Computed values

Crystal	System	Theory	Total carbon spin population [electrons]	Total magnesium spin population [electrons]	Total silicon spin population [electrons]
4H-SiC	Mg_{Si}-Mg_{Si} complex, 4H, charge state +1, S = 5/2, hexagonal and quasi-cubic Si sites, approximately Cs symmetry	DD-PBE0 on HSE06 geometries	4.54	0.26	0.20